DFT results

We ran DFT-HSE06 on a C dangling bond with three Si back bonds near the interface of SiO<sub>2</sub> on 4H-SiC{0001} polar faces (0.8 Å into the 4H-SiC from interface 2, the C face, (000-1), of 4H-SiC against SiO2, total charge 0, reaction: C• + NH3 → C-NH2 + H) (remark: one path at one site in one model; not checked against measurements) and found that its E<sub>IS</sub> − E(DB⁰) − E(NH<sub>3</sub>, gas) is -0.53 eV, its transition-state energy relative to the isolated neutral dangling bond and gas-phase NH<sub>3</sub> is 2.90 eV and its E<sub>FS</sub> relative to neutral DB + NH<sub>3</sub>(g) is 1.80 eV. When a Si dangling bond (backed by two O and one Si) near the interface of SiO2 on Si(110) (1.4 Å into the amorphous SiO2 from interface 1, total charge 0, reaction: Si• + NH3 → Si-NH2 + H) is calculated with r2SCAN+rVV10 (remark: one path at one site in one model; the released atom ends up bonded, not free; an end point may not be fully relaxed; not checked against measurements), the E<sub>IS</sub> − E(DB⁰) − E(NH<sub>3</sub>, gas) is -0.03 eV.